First-principles data

formula	symmetry	theory	result
bulk Janus 2H-MoSSe	-	rev-vdW-DF2	lowest optical phonon at the zone centre (negative if imaginary) 28.29 cm⁻¹; mean lattice thermal conductivity at 300 K 39.84 W/(m K); lattice thermal conductivity across the c axis at 300 K 57.95 W/(m K); lattice thermal conductivity along the c axis at 300 K 3.617 W/(m K); mean lattice thermal conductivity at 300 K with a single isotope of each element 45.12 W/(m K)
HfWN2	P-6m2	PET-OMat-S (machine-learned potential)	lowest optical phonon at the zone centre (negative if imaginary) 126.7 cm⁻¹
HfTa3C4	No. 221	PET-MAD-S 1.6 (machine-learned potential)	lowest optical phonon at the zone centre (negative if imaginary) 90.57 cm⁻¹
ordered Hg0.5Mg0.5S	No. 156	PET-MAD-S 1.6 (machine-learned potential)	lowest optical phonon at the zone centre (negative if imaginary) 49.56 cm⁻¹